{"formula": "CrFeAlSb", "sg": "P21", "case": "-1% uniaxial strain along [001]", "xc": "DFT-PBE", "lattice constant a [Å]": 4.933, "lattice constant b [Å]": 5.066, "lattice constant c [Å]": 4.896, "density [g/cm³]": 6.964, "mean distance to the nearest neighbour [Å]": 2.542, "shortest distance from Cr to its first shell of neighbours [Å]": 2.599}
{"formula": "W3MoS3Se5", "sg": "P3m1", "case": "uniaxial strain ε = -1% along [11-20]", "xc": "HSE06@PBE", "calculated band gap [eV]": 0.8}
{"formula": "Na4GeCS6", "sg": "Cm", "xc": "PBE+D3(BJ)", "mean electron mass [electron masses]": 1.40}
{"formula": "Rb2TaNbO6", "sg": "Fm-3m", "xc": "DFT-PBE", "volume [Å³ per atom]": 13}
{"formula": "InGa2AlO6", "sg": "Cm", "case": "+3% uniaxial strain along [010], other dimensions held", "xc": "DFT (r2SCAN)", "remark": "doubtful: it includes the strain energy of another functional's geometry", "energy relative to the unstrained cell [meV/atom]": 10.95}
{"formula": "HgZnSSe", "sg": "P3m1", "case": "-3.6% (10-10) biaxial strain", "xc": "DFT-PBEsol", "calculated band gap [eV]": 0.0}
{"formula": "Sr2HfTiO6", "sg": "Pmm2", "xc": "DFT-PBE", "mean electron mass [electron masses]": 1.53}
{"formula": "Al8P3As5", "sg": "P2", "case": "in the Ga8P3As5 lattice", "xc": "DFT-PBEsol", "mean electron mass [electron masses]": 0.30}
{"formula": "CrTiCN", "sg": "Pmmm", "xc": "DFT-PBEsol", "lattice constant a [Å]": 2.941, "lattice constant b [Å]": 3.007, "lattice constant c [Å]": 4.130, "density [g/cm³]": 5.723, "mean distance to the nearest neighbour [Å]": 2.065, "shortest distance from Cr to its first shell of neighbours [Å]": 2.065}
{"formula": "Al4Sb3P", "sg": "P-43m", "xc": "DFT-PBEsol", "remark": "without LO-TO splitting", "top optical phonon [cm⁻¹]": 363}
{"formula": "Pt3PdGeSi3", "sg": "Pm", "case": "+2% uniaxial strain along [010], other dimensions held", "xc": "DFT-PBEsol", "density of states within about 0.2 eV of the Fermi level [states/eV per atom]": 0.245, "energy relative to the unstrained cell [meV/atom]": 4.265, "uniaxial stress, positive in tension [GPa]": 4.596}
{"formula": "bismuth scandate (BiScO3)", "sg": "P4mm", "xc": "DFT-PBEsol", "calculated band gap [eV]": 1.3}